one Ru adatom on strained Cu(110) (εxx = εyy = +1.5%)
functional: transition-state theory on r²SCAN+rVV10
remark: not checked against measurements; the adatom is metastable, as it's lower once it enters or rearranges the surface
hopping rate per path in the easiest direction at 25 °C: 25000 s⁻¹
hopping rate per path in the easiest direction at 100 °C: 1e+06 s⁻¹
hopping rate per path in the easiest direction at 250 °C: 6.9e+07 s⁻¹
hopping rate per path in the easiest direction at 400 °C: 7.2e+08 s⁻¹

a-WO3 with 4.1 OH/nm² (W native oxide model), reaction O-H* + MoO2Cl2 → O-MoO2Cl* + HCl at a full inhibitor layer of acetic acid (bound by AcOH + OH* → C2H3O2* + H2O; 3.4 per nm²), less one molecule per cell,, cell footprint 1.46 nm², gas pressure set to 10 Pa
functional: transition-state theory on rev-vdW-DF2//r²SCAN+rVV10
remark: not checked against measurements; one patch of a glass that a learned potential made; with estimated vibrations
kB T² d ln k/dT for the reaction from the adsorbed state at 400 °C: 0.89 eV
log10 of the first-order rate constant for reaction of the adsorbed species, in s⁻¹, at 400 °C: 6.6
log10 of the back-reaction rate constant in s⁻¹ at 400 °C: 11.1
log10 of the reaction probability per impingement at T = 400 °C: -6.4

ZrO2(-111) (monoclinic, hydroxylated, bridging OH at 4.5 nm⁻²), C atom (in CHO2; bonded to H and 2 O) of reacted HCOOH (split into CHO2 (on Zr) and H (on O)), at a coverage of 0.75/nm²
functional: r²SCAN ΔSCF on r²SCAN+rVV10 geometries
remark: not checked against measurements; other products may be lower; less sure, as electrons probably drifted into a level that the hole pulls down
ΔEb(C 1s) relative to the C site with bonds to H and 2 O in an isolated HCOOH molecule: -2.15 eV
final-state (screening) part of the C 1s shift (relative to C bonded to H and 2 O in gaseous HCOOH): -2.27 eV

aniline adsorbed on α-quartz SiO2(0001) with 9.7 geminal silanols per nm², 0.70 intact molecules per nm²
functional: HSE06-D3//r²SCAN+rVV10
remark: the same calculation in r2SCAN+rVV10 missed its lab check
adsorption energy E_ads (negative = exothermic): -0.72 eV